First-principles data

formula  symmetry  functional  remark  result
1T-hafnium(IV) selenide  -  rev-vdW-DF2  -  shear modulus (Hill average) 24.51 GPa; Young's modulus (Hill average) 59.72 GPa; elastic constant C11 121.1 GPa; elastic constant C12 24.37 GPa; elastic constant C13 9.59 GPa
CrLiS2  P-3m1  PBEsol  not the ground state  shear modulus (Hill average) 44.17 GPa; Young's modulus (Hill average) 109.1 GPa; elastic constant C11 154.6 GPa; elastic constant C12 46.65 GPa; elastic constant C13 31.54 GPa; elastic constant C33 103.9 GPa